Crystal & Space group & Case & Method & l = 1 component of the spin population in the atom's PAW sphere [electrons] \\
\hline
quartz (silica) & P3$_2$21, trigonal & substitutional hafnium on the silicon site neighboring a copper interstitial defect, charge +2, spin 1/2, about C1 symmetry, nucleus: O with 2 Si at 1.62 to 1.65 Å, 2.61 Å from the atom with the most spin & HSE06 & 0.009 \\
corundum (alumina) & - & substitutional cadmium on the aluminum site, charge 0, spin 1/2, about C1 symmetry, nucleus: O with 3 Al at 1.87 to 2.01 Å and 1 Cd at 2.18 Å, with the most spin & HSE06 & 0.262 \\